amorphous SiO2 with 4.1 OH per nm², C atom (in a molecule with no bond to the surface; bonded to 2 H and 2 C; one of 2 alike) of intact adsorbed 3-hexyne, coverage 0.69 per nm² by HSE06 ΔSCF on r²SCAN+rVV10 geometries (remark: its lab check passed, but had no case like this; one small patch, and a learned potential made the glass; the surface is metastable, as it has a lower form) => C 1s XPS peak position on a binding-energy scale zeroed at the adsorbate-free surface's vacuum level and calibrated with one measured line 291.16 eV